Calculated properties

| crystal | case | method | remark | total electron-impact ionization cross section at 70 eV [Å²] | total electron-impact ionization cross section at 100 eV [Å²] | total electron-impact ionization cross section at 200 eV [Å²] | total electron-impact ionization cross section at 500 eV [Å²] | total electron-impact ionization cross section at 1000 eV [Å²] |
|---|---|---|---|---|---|---|---|---|
| gaseous PtMe | name: methylplatinum | binary-encounter-Bethe (BEB) theory on G0W0 levels//ωB97X-D3(BJ) | not checked against measurements | 11.9 | 11.4 | 8.99 | 5.29 | 3.21 |
| gaseous Si(NEtMe)(OMe)3 | name: (ethylmethylamino)trimethoxysilane | binary-encounter-Bethe (BEB) theory on G0W0 levels//ωB97X-D3(BJ) | not checked against measurements | 28.3 | 27.9 | 22.6 | 13.4 | 8.19 |
| gaseous SnMeBr2 | name: dibromo(methyl)tin | binary-encounter-Bethe (BEB) theory on G0W0 levels//ωB97X-D3(BJ) | not checked against measurements | 16.1 | 14.9 | 11.0 | 6.11 | 3.61 |
| gaseous VCl3(NHMe) | name: trichloro(methylamido)vanadium | binary-encounter-Bethe (BEB) theory on G0W0 levels//ωB97X-D3(BJ) | not checked against measurements | 19.2 | 18.7 | 14.8 | 8.69 | 5.26 |
| gaseous GeMe3(SiH3) | name: trimethyl(silyl)germane | binary-encounter-Bethe (BEB) theory on G0W0 levels//ωB97X-D3(BJ) | not checked against measurements | 18.3 | 17.2 | 13.0 | 7.34 | 4.37 |
| gaseous AsMe2(NCO) | name: (isocyanato)dimethylarsine | binary-encounter-Bethe (BEB) theory on G0W0 levels//ωB97X-D3(BJ) | not checked against measurements | 14.7 | 14.4 | 11.5 | 6.77 | 4.11 |
| gaseous WO(OH) | name: hydroxooxotungsten | binary-encounter-Bethe (BEB) theory on G0W0 levels//ωB97X-D3(BJ) | not checked against measurements | 9.14 | 9.05 | 7.45 | 4.53 | 2.79 |
| gaseous Al(SiMe3)Cl2 | name: dichloro(trimethylsilyl)aluminium | binary-encounter-Bethe (BEB) theory on G0W0 levels//ωB97X-D3(BJ) | not checked against measurements | 22.8 | 21.6 | 16.5 | 9.33 | 5.57 |
| gaseous SiHClI2 | name: chlorodiiodosilane | binary-encounter-Bethe (BEB) theory on G0W0 levels//ωB97X-D3(BJ) | not checked against measurements | 17.4 | 16.0 | 11.7 | 6.41 | 3.78 |
| gaseous SFCl | name: chlorofluorosulfur | binary-encounter-Bethe (BEB) theory on G0W0 levels//ωB97X-D3(BJ) | not checked against measurements | 7.63 | 7.54 | 6.11 | 3.64 | 2.22 |
| gaseous GaMe3(py) | name: trimethyl(pyridine)gallium | binary-encounter-Bethe (BEB) theory on G0W0 levels//ωB97X-D3(BJ) | not checked against measurements | 26.8 | 26.0 | 20.7 | 12.4 | 7.60 |
| gaseous ScCp2H | name: bis(cyclopentadienyl)hydridoscandium | binary-encounter-Bethe (BEB) theory on G0W0 levels//ωB97X-D3(BJ) | not checked against measurements | 28.5 | 27.5 | 21.5 | 12.5 | 7.57 |